Computed values

At the r2SCAN level, Ti2Se (space group Pnma) shows an electronic DOS at the Fermi energy of 0.70 per eV per atom.